Calculated properties

- RuIr in P4/mmm, No. 123, 1/1 SL: DFT (PBE) calculated band gap 0.00 eV
- CsTaSe3 in P63mc: PBE0 calculated band gap 1.45 eV